Ho2Na2B2TeO10 [No. 14] / DFT-r2SCAN / rms displacement at 298 K (O, a) 0.085 Å / rms displacement at 298 K (O, b) 0.090 Å / rms displacement at 298 K (O, c) 0.084 Å
K2SiO2N2H4 [No. 14] / DFT-r2SCAN / rms displacement at 298 K (O, a) 0.144 Å / rms displacement at 298 K (O, b) 0.123 Å / rms displacement at 298 K (O, c) 0.133 Å / rms displacement at 298 K (N, a) 0.135 Å / rms displacement at 298 K (N, b) 0.135 Å / rms displacement at 298 K (N, c) 0.123 Å
RhY2SbO7 [No. 74] / DFT-r2SCAN / rms displacement at 298 K (Sb, a) 0.049 Å / rms displacement at 298 K (Sb, b) 0.048 Å / rms displacement at 298 K (Sb, c) 0.050 Å / rms displacement at 298 K (O, a) 0.072 Å / rms displacement at 298 K (O, b) 0.070 Å / rms displacement at 298 K (O, c) 0.071 Å
PtCs2O2 [No. 139] / r²SCAN+rVV10 / rms displacement at 298 K (Cs, c) 0.140 Å / rms displacement at 298 K (Cs, perpendicular to c) 0.148 Å / rms displacement at 298 K (Pt, c) 0.129 Å / rms displacement at 298 K (Pt, perpendicular to c) 0.130 Å / rms displacement at 298 K (O, c) 0.133 Å / rms displacement at 298 K (O, perpendicular to c) 0.177 Å
Ga2PtCa [No. 63] / DFT-r2SCAN / rms displacement at 298 K (Ca, a) 0.100 Å / rms displacement at 298 K (Ca, b) 0.090 Å / rms displacement at 298 K (Ca, c) 0.110 Å / rms displacement at 298 K (Pt, a) 0.079 Å / rms displacement at 298 K (Pt, b) 0.084 Å / rms displacement at 298 K (Pt, c) 0.093 Å
Na3La9O27B8 [No. 189] / DFT-r2SCAN / rms displacement at 298 K (O, c) 0.107 Å / rms displacement at 298 K (O, perpendicular to c) 0.086 Å
strontium magnesium molybdate double perovskite [No. 14] / DFT-r2SCAN / rms displacement at 298 K (Mo, a) 0.059 Å / rms displacement at 298 K (Mo, b) 0.058 Å / rms displacement at 298 K (Mo, c) 0.061 Å / rms displacement at 298 K (O, a) 0.093 Å / rms displacement at 298 K (O, b) 0.098 Å / rms displacement at 298 K (O, c) 0.094 Å
Ca2FeSbO6 [P21/c] / r²SCAN+U / rms displacement at 298 K (Sb, a) 0.052 Å / rms displacement at 298 K (Sb, b) 0.051 Å / rms displacement at 298 K (Sb, c) 0.052 Å / rms displacement at 298 K (O, a) 0.078 Å / rms displacement at 298 K (O, b) 0.079 Å / rms displacement at 298 K (O, c) 0.079 Å
Dy2CoS2O14Te2 [No. 2] / r²SCAN+U / rms displacement at 298 K (Te, a) 0.078 Å / rms displacement at 298 K (Te, b) 0.085 Å / rms displacement at 298 K (Te, c) 0.083 Å / rms displacement at 298 K (S, a) 0.095 Å / rms displacement at 298 K (S, b) 0.079 Å / rms displacement at 298 K (S, c) 0.080 Å
Sr7ZrB6O18 [No. 148] / DFT-r2SCAN / rms displacement at 298 K (Sr, c) 0.093 Å / rms displacement at 298 K (Sr, perpendicular to c) 0.098 Å / rms displacement at 298 K (Zr, c) 0.063 Å / rms displacement at 298 K (Zr, perpendicular to c) 0.073 Å / rms displacement at 298 K (B, c) 0.086 Å / rms displacement at 298 K (B, perpendicular to c) 0.086 Å
perovskite NaSbO3 [Pnma] / DFT-r2SCAN / rms displacement at 298 K (O, a) 0.082 Å / rms displacement at 298 K (O, b) 0.081 Å / rms displacement at 298 K (O, c) 0.077 Å
barium bromate (Ba(BrO3)2) [No. 15] / DFT-r2SCAN / rms displacement at 298 K (O, a) 0.138 Å / rms displacement at 298 K (O, b) 0.159 Å / rms displacement at 298 K (O, c) 0.144 Å